{"compound": "amorphous SiO2 film surface with an areal OH density of 4.1/nm²", "system": "full inhibitor layer of methanesulfonic acid (bound by MeSO3H + OH* → CH3SO3* + H2O), 1.45 nm² periodic slab, molecular surface concentration 3.4 nm⁻²", "method": "optB88-vdW//r2SCAN+rVV10", "remark": "r2SCAN+rVV10 missed its lab check on layers' densities and losses; one patch of a glass that a learned potential made; the slab has a lower form", "mean ΔE_rxn per molecule [eV]": -0.28, "re-adsorption reaction energy of the least strongly bound molecule [eV]": -0.23}
{"compound": "clean Cu(111)", "system": "full inhibitor layer of methanesulfonic acid (bound by MeSO3H → CH3SO3* + ½ H2), 1.48 nm² periodic slab, molecular surface concentration 5.4 nm⁻²", "method": "rev-vdW-DF2//r2SCAN+rVV10", "remark": "r2SCAN+rVV10 missed its lab check on layers' densities and losses", "mean ΔE_rxn per molecule [eV]": -0.82, "re-adsorption reaction energy of the least strongly bound molecule [eV]": -0.65}
{"compound": "clean Ru(0001)", "system": "full inhibitor layer of FC6H4NH2 (bound by FC6H4NH2 → C6H5NF* + ½ H2), 1.57 nm² periodic slab, molecular surface concentration 2.5 nm⁻²", "method": "rev-vdW-DF2//r2SCAN+rVV10", "remark": "r2SCAN+rVV10 missed its lab check on layers' densities and losses", "mean ΔE_rxn per molecule [eV]": -1.83, "re-adsorption reaction energy of the least strongly bound molecule [eV]": -0.76}
{"compound": "a-Si3N4 slab terminated by NH2 (4.3 nm⁻²) and NH (4.3 nm⁻²)", "system": "full inhibitor layer of benzoic acid (bound by PhCOOH + NH2* → C7H5O2* + NH3), 1.16 nm² periodic slab, molecular surface concentration 4.3 nm⁻²", "method": "r2SCAN+rVV10", "remark": "this method missed its lab check on layers' densities and losses; one patch of a glass that a learned potential made; the slab has a lower form", "mean ΔE_rxn per molecule [eV]": -0.80, "re-adsorption reaction energy of the least strongly bound molecule [eV]": -0.64}
{"compound": "amorphous Al2O3 with 7.2 OH per nm²", "system": "full inhibitor layer of hexanethiol (bound by HexSH + OH* → C6H13S* + H2O), 1.11 nm² cell, 4.5 molecules per nm²", "method": "rev-vdW-DF2//r2SCAN+rVV10", "remark": "r2SCAN+rVV10 missed its lab check on layers' densities and losses; one patch of a glass that a learned potential made; the slab has a lower form", "mean ΔE_rxn per molecule [eV]": -0.07, "re-adsorption reaction energy of the least strongly bound molecule [eV]": -0.11}
{"compound": "pristine TiN(100)", "system": "full inhibitor layer of butanethiol (bound by BuSH → C4H9S* + ½ H2), 1.78 nm² periodic slab, molecular surface concentration 5.6 nm⁻²", "method": "rev-vdW-DF2//r2SCAN+rVV10", "remark": "r2SCAN+rVV10 missed its lab check on layers' densities and losses; its electronic state is in doubt", "mean ΔE_rxn per molecule [eV]": -1.26, "re-adsorption reaction energy of the least strongly bound molecule [eV]": -0.77}
{"compound": "clean Mo(110)", "system": "full inhibitor layer of tris(dimethylamino)(methyl)silane (bound by SiMe(NMe2)3 → SiC5H15N2* + C2H6N*), 1.54 nm² periodic slab, molecular surface concentration 1.3 nm⁻²", "method": "r2SCAN+rVV10", "remark": "this method missed its lab check on layers' densities and losses", "mean ΔE_rxn per molecule [eV]": -3.35, "re-adsorption reaction energy of the least strongly bound molecule [eV]": -3.01}
{"compound": "bare W(110)", "system": "full inhibitor layer of bis(dimethylamino)dimethylsilane (bound by SiMe2(NMe2)2 → SiC4H12N* + C2H6N*), 1.48 nm² cell, 1.3 molecules per nm²", "method": "optB88-vdW//r2SCAN+rVV10", "remark": "r2SCAN+rVV10 missed its lab check on layers' densities and losses", "mean ΔE_rxn per molecule [eV]": -2.75, "re-adsorption reaction energy of the least strongly bound molecule [eV]": -2.58}
{"compound": "amorphous HfO2 film surface with an areal OH density of 6.7/nm²", "system": "full inhibitor layer of acetic acid (bound by AcOH + OH* → C2H3O2* + H2O), 1.19 nm² periodic slab, molecular surface concentration 6.7 nm⁻²", "method": "r2SCAN+rVV10", "remark": "this method missed its lab check on layers' densities and losses; one patch of a glass that a learned potential made", "mean ΔE_rxn per molecule [eV]": -0.35, "re-adsorption reaction energy of the least strongly bound molecule [eV]": -0.05}